DFT results

Crystal & Case & Method & Remark & Result \\
\hline
polar orthorhombic ZrO$_{2}$ (space group 29) with a cation-site Si fraction of 3.12% & σ = 0, Zr$_{31}$SiO$_{64}$ SQS (one configuration), homogeneous P reversal through P4_2/nmc & r2SCAN+rVV10 & not checked against measurements; the path passes a structure below both polar states & ferroelectric switching barrier 8.8 meV per formula unit \\
polar orthorhombic ZrO$_{2}$ (space group 29) with cation-site Sc at 6.25% and compensating O vacancies on 1.56% of the O sublattice & biaxially strained (-2%) (111) film, single Zr$_{30}$Sc$_{2}$O$_{63}$ SQS, coherent polarization reversal through the tetragonal structure & DFT (LDA) & not checked against measurements; probably an upper bound & ferroelectric switching barrier 20.2 meV per formula unit \\
polar orthorhombic HfO$_{2}$ (space group 29) with cation-site Sr at 3.12% and compensating O vacancies on 1.56% of the O sublattice & biaxially strained (-1%) (111) film, single Hf$_{31}$SrO$_{63}$ SQS, coherent polarization reversal, O-crossing path through Pbcm (cation planes traversed) & DFT-PBEsol & not checked against measurements & ferroelectric switching barrier 156.0 meV per formula unit; energy difference between the reversed and initial states at fixed dopant positions -0.5 meV per formula unit; spontaneous polarization P$_{s}$ (half the switched charge along c) 64.8 μC cm⁻² \\
o-ZrO$_{2}$:Ge (Pca2₁, 6.25% of cations) with the dopants filling successive neighbouring cation planes stacked along [010] & zero stress, Zr$_{30}$Ge$_{2}$O$_{64}$ supercell, homogeneous switching with the polar and spacer layers exchanging roles & DFT-PBEsol & not checked against measurements & ferroelectric switching barrier 8.1 meV per formula unit; energy difference between the reversed and initial states at fixed dopant positions 0.0 meV per formula unit; spontaneous polarization P$_{s}$ (half the switched charge along c) 44.2 μC cm⁻² \\
polar orthorhombic Hf$_{0.5}$Zr$_{0.5}$O$_{2}$ (space group 29) with cation-site Be at 3.12% and compensating O vacancies on 1.56% of the O sublattice & zero stress, one Zr$_{16}$Hf$_{15}$BeO$_{63}$ SQS supercell, coherent switching, oxygen moving across the cation planes, Pbcm pathway & HSE06 on r2SCAN+rVV10 geometries & not checked against measurements & ferroelectric switching barrier 172.3 meV per formula unit \\
polar orthorhombic HfO$_{2}$ (space group 29) with cation-site Co at 9.38% and compensating O vacancies on 4.69% of the O sublattice & σ = 0, Hf$_{29}$Co$_{3}$O$_{61}$ SQS (one configuration), homogeneous P reversal through P4_2/nmc & DFT (LDA) & not checked against measurements & ferroelectric switching barrier 19.1 meV per formula unit; energy difference between the reversed and initial states at fixed dopant positions 1.6 meV per formula unit \\
calcium- and titanium-codoped wurtzite AlN, with 8.33% and 8.33% of cation sites occupied, respectively & zero stress, one Al$_{40}$Ca$_{4}$Ti$_{4}$N$_{48}$ SQS supercell, coherent switching path through the planar layered-hexagonal structure & HSE06 on r2SCAN+rVV10 geometries & not checked against measurements & ferroelectric switching barrier 183.2 meV per formula unit \\
polar orthorhombic Hf$_{0.5}$Zr$_{0.5}$O$_{2}$ (space group 29) with cation-site Ca at 3.12% and compensating O vacancies on 1.56% of the O sublattice & σ = 0, Zr$_{16}$Hf$_{15}$CaO$_{63}$ SQS (one configuration), homogeneous P reversal through P4_2/nmc & DFT (LDA) & not checked against measurements & ferroelectric switching barrier 42.7 meV per formula unit; energy difference between the reversed and initial states at fixed dopant positions 16.1 meV per formula unit; spontaneous polarization P$_{s}$ (half the switched charge along c) 51.4 μC cm⁻² \\